Computed values

amorphous oxide of In and Ga in the atomic ratio 1:2, Ga atom (neighbours O at 1.79, 1.85, 1.86 and 1.99 Å; nearest metal Ga at 2.84 Å; 2.8 Å from the defect) at an O vacancy (charge +2; the missing O was bonded to 3 Ga; nearest metals Ga at 1.8 Å, Ga at 2.1 Å, Ga at 2.8 Å, In at 3.1 Å and Ga at 3.5 Å) by LAK on r2SCAN geometries (remark: such values missed their lab check; a learned potential made the glass) -> ⁷¹Ga quadrupole coupling constant (C_Q) 29.7 MHz, η_Q 0.37
non-crystalline In–Ga–Zn oxide with [In]:[Ga]:[Zn] = 1:3:2, Ga atom (bonded to 4 O; 3.12 Å from the defect) at an O vacancy holding two H (charge +2; as one H on metal and a hydroxyl; the missing O was bonded to 1 Ga and 3 Zn; nearest metals Zn at 1.8 Å, Zn at 1.9 Å, Ga at 2.2 Å, Zn at 2.9 Å and Ga at 3.3 Å) by HSE06 on r2SCAN geometries (remark: such values missed their lab check; a learned potential made the glass) -> ⁷¹Ga quadrupole coupling constant (C_Q) 11.6 MHz
amorphous oxide of Ga and Zn in the atomic ratio 2:1, Ga atom (bonded to 5 O at 1.84 to 2.30 Å), defect-free, melt-quenched sample 8 by r²SCAN (remark: such values missed their lab check; a learned potential made the glass) -> ⁷¹Ga quadrupole coupling constant (C_Q) -14.6 MHz, η_Q 0.69
non-crystalline In–Ga–Zn oxide with [In]:[Ga]:[Zn] = 1:4:1, Ga atom (bonded to 4 O; 3.93 Å from the defect) at an O vacancy (charge 0; the missing O was bonded to 3 Ga; nearest metals Ga at 1.4 Å, Ga at 1.7 Å, Ga at 2.4 Å, Ga at 3.5 Å and In at 3.6 Å) by LAK on r2SCAN geometries (remark: such values missed their lab check; a learned potential made the glass) -> ⁷¹Ga quadrupole coupling constant (C_Q) -17.0 MHz
amorphous oxide of In and Ga in the atomic ratio 2:1, Ga atom (neighbours O at 1.88, 1.91, 1.96 and 2.21 Å; H at 1.56 Å; nearest metal Ga at 2.79 Å; 1.56 Å from the defect) at interstitial H (charge -1; as H on metal; nearest metals Ga at 1.6 Å, In at 2.1 Å, Ga at 3.0 Å, Ga at 3.1 Å and Ga at 3.4 Å) by r²SCAN (remark: such values missed their lab check; a learned potential made the glass; usually not the lowest form at this charge) -> ⁷¹Ga quadrupole coupling constant (C_Q) 12.5 MHz, η_Q 0.69
amorphous oxide of In and Ga in the atomic ratio 3:1, Ga atom (bonded to 4 O; 3.29 Å from the defect) at an O vacancy holding one H (charge -1; as H on metal; the missing O was bonded to 3 In and 1 Ga; nearest metals In at 1.9 Å, In at 2.0 Å, Ga at 2.1 Å, In at 2.7 Å and Ga at 3.7 Å) by r²SCAN (remark: such values missed their lab check; a learned potential made the glass; it may ionize in a larger cell; metals trap two of the electrons, and in HSE06 such forms are almost never as stable as charge +1) -> ⁷¹Ga quadrupole coupling constant (C_Q) 21.6 MHz, η_Q 0.84
non-crystalline In–Ga–Zn oxide with [In]:[Ga]:[Zn] = 2:3:1, Ga atom (bonded to 4 O; 3.96 Å from the defect) at an O vacancy holding one H (charge +1; as H on metal; the missing O was bonded to 1 In, 2 Ga and 1 Zn; nearest metals Ga at 1.8 Å, Zn at 2.2 Å, In at 2.4 Å, Ga at 3.1 Å and Zn at 3.5 Å) by HSE06 on r2SCAN geometries (remark: such values missed their lab check; a learned potential made the glass; includes a lasting rearrangement of the glass; the sign means little, as η is near 1) -> ⁷¹Ga quadrupole coupling constant (C_Q) 20.7 MHz
amorphous oxide of In and Ga in the atomic ratio 1:5, Ga atom (bonded to 4 O; 1.38 Å from the defect) at an O vacancy (charge +2; the missing O was bonded to 3 Ga; nearest metals Ga at 1.4 Å, Ga at 2.2 Å, Ga at 2.4 Å, Ga at 3.4 Å and Ga at 3.5 Å) by r²SCAN (remark: such values missed their lab check; a learned potential made the glass; the structure isn't a minimum in HSE06; includes a lasting rearrangement of the glass) -> ⁷¹Ga quadrupole coupling constant (C_Q) -14.6 MHz, η_Q 0.32
amorphous oxide of Ga and Zn in the atomic ratio 5:1, Ga atom (with a share of the trapped electrons; neighbours O at 1.85, 1.91 and 1.97 Å; nearest metal Ga at 2.40 Å; 1.56 Å from the defect) at an O vacancy with one H 2.2 Å away (charge -1; as H on metal; the missing O was bonded to 2 Ga and 1 Zn; the metals nearest to the vacant site are Ga at 1.4 Å, Ga at 1.6 Å, Zn at 2.4 Å, Ga at 2.7 Å and Zn at 3.1 Å) by LAK on r2SCAN geometries (remark: such values missed their lab check; a learned potential made the glass; metals trap two of the electrons) -> ⁷¹Ga quadrupole coupling constant (C_Q) -27.8 MHz, η_Q 0.42
a-Ga2O3, Ga atom (bonded to 5 O at 1.84 to 2.23 Å), defect-free, melt-quenched sample 8 by HSE06 on r2SCAN geometries (remark: such values missed their lab check; a learned potential made the glass) -> ⁷¹Ga quadrupole coupling constant (C_Q) 16.5 MHz
non-crystalline In–Ga–Zn oxide with [In]:[Ga]:[Zn] = 3:2:1, Ga atom (bonded to 4 O; 3.73 Å from the defect) at an O vacancy (charge +2; the missing O was bonded to 1 In and 2 Ga; nearest metals Ga at 1.9 Å, Ga at 2.1 Å, In at 2.1 Å, In at 3.3 Å and Ga at 3.5 Å) by HSE06 on r2SCAN geometries (remark: such values missed their lab check; a learned potential made the glass; includes a lasting rearrangement of the glass) -> ⁷¹Ga quadrupole coupling constant (C_Q) -35.1 MHz
amorphous oxide of Ga and Zn in the atomic ratio 1:2, Ga atom (neighbours O at 1.84, 1.86 and 1.87 Å; H at 1.66 Å; nearest metal Zn at 2.71 Å; 1.66 Å from the defect) at an O vacancy holding one H (charge +1; as H on metal; the missing O was bonded to 1 Ga and 2 Zn; nearest metals Ga at 1.7 Å, Zn at 1.9 Å, Zn at 3.3 Å, Zn at 3.3 Å and Ga at 3.3 Å) by LAK on r2SCAN geometries (remark: such values missed their lab check; a learned potential made the glass) -> ⁷¹Ga quadrupole coupling constant (C_Q) -16.4 MHz, η_Q 0.82